We ran r²SCAN on Zr₆CoPd₂ (space group P6̄2m, #189) (remark: metallic, and in good metals electrons carry most of the heat) and found that its Pugh ratio (K/G) is 4.05, its P-wave velocity VP is 4.57 km s⁻¹, its shear wave velocity is 1.97 km s⁻¹, its average sound speed v_avg is 2.22 km s⁻¹, its Debye characteristic temperature is 245 K and its minimum lattice thermal conductivity is 0.65 W m⁻¹ K⁻¹.
When Ba₄SrAu₃ (space group Cc, #9) is calculated with r²SCAN, the density of electronic states at εF is 0.65 per eV per atom.
When C₁₈H₁₈CuN₈O₁₆ (space group P1̄, #2) is calculated with r2SCAN+rVV10, the ΔEf is -0.24 eV/atom.
We ran r²SCAN on MnCu₆Zn (space group C2/m, #12) and found that its incompressibility is 143 GPa.
We ran r²SCAN on ScCoAl₄ (space group Pmma, #51) and found that its calculated electronic band gap is 0.00 eV.
We ran HSE on KNp₂Cl₈ (space group P1̄, #2) and found that its calculated smallest direct band-gap energy Eg,dir is 0.50 eV.
We ran r²SCAN on La2ZnSi (space group Fm-3m) and found that its density of electronic states at εF is 0.56 per eV per atom.
When K2SrF4 (space group Pbam) is calculated with r²SCAN, the unsigned quadrupole coupling constant (QCC) of Sr is 52.7 MHz and the frequency of the uppermost Sr NQR line is 8.79 MHz.
When Ca₅TiSn₄(BO₃)₁₀ (space group P1̄, #2) is calculated with r²SCAN, the mh at 2° to [100] is 3.4 m₀, the hole eff. mass (36° from [011]) is 13 m₀ and the hole eff. mass (20° from [11̄1]) is 23 m₀.
When Na₂InF₅ (space group Cmcm, #63) is calculated with r²SCAN, the elastic modulus c44 is 17.4 GPa, the elastic modulus c55 is 15.4 GPa and the elastic modulus c66 is 3.7 GPa.
When V₃OF₁₁ (space group P1, #1) is calculated with r2SCAN+U+rVV10, the net spin moment is 0.07 μB per atom.
We ran r2SCAN+U on CrRuO4 (space group Cmmm) and found that its real part of the dielectric function at 633 nm is 2.8 and its absorptive part ε2 of the complex permittivity for 633 nm light is 5.0.
We ran r²SCAN on LaNi₃AuGa (space group P2/m, #10) and found that its calculated E_gap with SO coupling is 0.00 eV.
When NpB₄ (space group P4/mbm, #127) is calculated with r²SCAN, the resistivity–mean free path product along the worst axis is 37.2 ×10⁻¹⁶ Ω m².
We ran r²SCAN on LaNiCuAl2 (space group P4/nmm) and found that its abs. cross section per particle volume (small sphere in water, 400–700 nm) is 22 μm²/μm³ and its abs. cross section per particle volume (small sphere in water, 700–1350 nm) is 5.5 μm²/μm³.
We ran r2SCAN+rVV10 on BaSrSeS (space group R3m, #160) and found that its average net Bader charge per Ba atom is 1.44 e, its average net Bader charge per Sr atom is 1.52 e, its average net Bader charge per Se atom is -1.46 e and its average net Bader charge per S atom is -1.50 e.